First-principles data

## Ga2AlGe3As3O18 [#102]
r2SCAN+rVV10 results
magnetization M: 0.00 μB/atom

## Cu2MgSiTe3S [#8]
r2SCAN+rVV10 results
static permittivity ε_s in the screened Coulomb potential of a point charge: 10.4

## disilicon trioxide (Si2O3) [#148]
r2SCAN+rVV10 results
cell volume per atom: 15.2 Å³ per atom

## scandium carbodiimide (Sc2(CN2)3) [#6]
DFT-r2SCAN results
magnetization M: 0.00 μB/atom

## SrCa2N2 [#164]
DFT-r2SCAN results
magnetization M: 0.00 μB/atom

## ordered ZnSn0.5Si0.5As2 [#82]
r2SCAN+rVV10 results
bulk modulus B_0: 71 GPa

## Ca5Si2O8(O2) [#14], (100) slab
DFT-r2SCAN results
remark: may be polar
surface energy γ: 1.17 J/m^2

## CoPt [P63/mmc]
DFT-r2SCAN results
ρ_calc: 15.72 g/cm^3
formation energy with respect to competing phases: 53 meV/atom
E_coh: 5.29 eV/atom
DOS at the Fermi level: 0.72 per eV per atom
lab value: CoPt (phase not stated): density = 15.74 g/cm³ (annealed, partially ordered)